## amorphous InGaZnO4, O atom (bonded to 2 In, 1 Ga and 1 Zn; 3.01 Å from the defect) at interstitial H (charge +1; as a hydroxyl; nearest metals Zn at 2.5 Å, Ga at 2.5 Å, In at 2.6 Å, Zn at 2.6 Å and In at 2.9 Å)
HSE06 on r²SCAN geometries results
remark: such values missed their lab check; a learned potential made the glass; includes a lasting rearrangement of the glass
quadrupole coupling C_Q of ¹⁷O: -2.55 MHz